[DFT-PBEsol] GeInNaO4 in I-4, no. 82: CBM effective mass = 0.40 m0
[DD-RSH-CAM] RbScSe2 in P-3m1, no. 164: calculated band gap = 2.90 eV
[GFN1-xTB (tight binding)] Al4AsNP2 in P-4m2, no. 115: G_VRH = 32.85 GPa, isotropic Young's modulus in the Voigt–Reuss–Hill (VRH) scheme = 85.74 GPa, C11 = 132.7 GPa, C12 = 37.28 GPa, C13 = 55.52 GPa, C33 = 99.92 GPa
[DFT (LDA)] CSi4Sn in Imm2, no. 44, at 8 GPa: lowest optical-branch frequency at the BZ center (negative for an imaginary mode) = 82.94 cm^-1
[DFT (r2SCAN)] GeO6PbTe in P312, no. 149 (remark: without LO-TO splitting): highest optical phonon frequency at Γ = 704 cm^-1
[DFT (r2SCAN)] KRb2P in Fm-3m: atomic volume = 34.6 Å³/atom
[DFT (LDA)] Fe2RuIn3 in P4/mmm (remark: doubtful: it includes the strain energy of another functional's geometry): enthalpy of formation = 0.20 eV atom⁻¹
[DFT-PBEsol] AuMnS2 in R-3m: lowest optical-branch frequency at the BZ center (negative for an imaginary mode) = 87.98 cm^-1
[DFT (r2SCAN)] WMoGa in I4mm: density of states N(E) averaged over approximately E_F ± 0.2 eV = 0.779 states/eV per atom, mean carrier speed at the Fermi energy = 3.748 10⁵ m/s, Drude ħω_p (rms average over x, y and z) = 5.272 eV, basal-plane Drude plasma energy ħω_p = 4.863 eV, Drude ħω_p (c-axis component) = 6.007 eV, ⟨ρλ⟩ (orientational average) = 9.077 10⁻¹⁶ Ω m²
[HISS] As2O3 in P31c, no. 159, at 10 GPa: calculated lowest direct band-gap energy E_dir = 4.034 eV; vs measured: As2O3 (monoclinic, P21/c) at ambient pressure: band gap = 4.0 eV
[MACE-MPA-0 (machine-learned potential)] CuLu3O6 in P-1, no. 2, +1% uniaxial strain along [100]: E_strain = 0.621 meV per atom, σ (uniaxial, tension positive) = 1.596 GPa
[DFT (r2SCAN)] BaGa2Pt2Sr in P-3m1, no. 164: room-temperature resistivity = 32.8 uOhm cm